pristine monoclinic HfO2(001), N atom (in C10H30N5Ta; bonded to 2 C and Ta; one of 3 alike) of reacted Ta(NMe2)5 (split into C8H24N4Ta (on Hf and O) and C2H6N (on Hf)), coverage = 0.95/nm2 by HSE06 ΔSCF on r2SCAN+rVV10 geometries (remark: its lab check passed, but had no case like this; the surface is metastable, as it has a lower form; includes a rearrangement of the slab; other products may be lower) => N 1s core ionization energy (relative to the vacuum level of the surface with no adsorbate, calibrated using one experimental peak) 403.42 eV